Computed values

Task: estimate the DFT-r2SCAN result for tetragonal Pt₄PdNi₄ [I4/mmm].
Answer: nearest-neighbour spacing d(Ni–Ni) 2.60 Å, minimum nickel–platinum bond distance d_min 2.62 Å and minimum palladium–platinum bond distance d_min 2.62 Å

Q: What does r2SCAN+rVV10 give for NaCd2AlSe4 [I-42m]?
A: The minimum aluminum–selenium bond distance d_min is 2.38 Å, the minimum cadmium–selenium bond distance d_min is 2.66 Å and the minimum sodium–selenium bond distance d_min is 2.80 Å.

Task: estimate the DFT-r2SCAN result for monoclinic BeHoKF₆ [P2₁/m].
Answer: minimum beryllium–fluorine bond distance d_min 1.53 Å, minimum holmium–fluorine bond distance d_min 2.22 Å and minimum potassium–fluorine bond distance d_min 2.73 Å

Task: estimate the r2SCAN+rVV10 result for monoclinic UNa₂K₂S₄ [C2/m].
Answer: minimum uranium–sulfur bond distance d_min 2.69 Å, minimum sodium–sulfur bond distance d_min 2.70 Å and minimum potassium–sulfur bond distance d_min 3.11 Å

Task: estimate the DFT-r2SCAN result for monoclinic InIr₂Ca₈ [C2].
Answer: minimum calcium–iridium bond distance d_min 2.88 Å and minimum calcium–indium bond distance d_min 3.16 Å

Q: What does r2SCAN+U give for trigonal PuInPbCl₆ [P3̄1c]?
A: The minimum plutonium–chlorine bond distance d_min is 2.74 Å, the minimum lead–chlorine bond distance d_min is 2.90 Å and the minimum indium–chlorine bond distance d_min is 3.20 Å.

Q: What does r2SCAN+rVV10 give for C8H16MnN6O8 [P21/c]?
A: The minimum oxygen–hydrogen bond distance d_min is 0.98 Å, the minimum nitrogen–hydrogen bond distance d_min is 1.01 Å, the minimum carbon–nitrogen bond distance d_min is 1.16 Å, the minimum carbon–oxygen bond distance d_min is 1.27 Å, the nearest-neighbour spacing d(C–C) is 1.39 Å and the minimum manganese–nitrogen bond distance d_min is 2.16 Å.

Task: estimate the DFT-r2SCAN result for Rh3AgIn4 [R-3m].
Answer: minimum rhodium–indium bond distance d_min 2.76 Å and minimum silver–indium bond distance d_min 2.83 Å

Task: estimate the DFT-r2SCAN result for tetragonal RhRuTa₂ [I4/mmm].
Answer: minimum tantalum–rhodium bond distance d_min 2.76 Å and minimum tantalum–ruthenium bond distance d_min 2.76 Å

Task: estimate the DFT-r2SCAN result for cubic RhFe₃ [Fm3̄m].
Answer: nearest-neighbour spacing d(Fe–Fe) 2.54 Å and minimum iron–rhodium bond distance d_min 2.54 Å

Q: What does r2SCAN+rVV10 give for monoclinic C₃H₃AgN₂O₃S [P2₁/c]?
A: The minimum silver–oxygen bond distance d_min is 2.36 Å.

Q: What does r2SCAN+rVV10 give for triclinic Sr₂BaGe₃S₉ [P1̄]?
A: The minimum germanium–sulfur bond distance d_min is 2.15 Å, the minimum strontium–sulfur bond distance d_min is 2.93 Å and the minimum barium–sulfur bond distance d_min is 3.14 Å.

Q: What does DFT-r2SCAN give for tetragonal Au₄AgMn [P4/mmm]?
A: The minimum manganese–gold bond distance d_min is 2.80 Å and the minimum silver–gold bond distance d_min is 2.85 Å.

Task: estimate the r2SCAN+rVV10 result for rhombohedral GaInMnS₄ [R3m].
Answer: minimum gallium–sulfur bond distance d_min 2.27 Å, minimum manganese–sulfur bond distance d_min 2.32 Å and minimum indium–sulfur bond distance d_min 2.56 Å

Task: estimate the r2SCAN+U+rVV10 result for Cs3TlMn2Cl8 [P-3m1].
Answer: minimum manganese–chlorine bond distance d_min 2.30 Å, minimum thallium–chlorine bond distance d_min 3.01 Å and minimum cesium–chlorine bond distance d_min 3.29 Å

Q: What does DFT-r2SCAN give for tetragonal GaPd₆Fe [P4/mmm]?
A: The minimum iron–palladium bond distance d_min is 2.72 Å, the nearest-neighbour spacing d(Pd–Pd) is 2.72 Å and the minimum palladium–gallium bond distance d_min is 2.75 Å.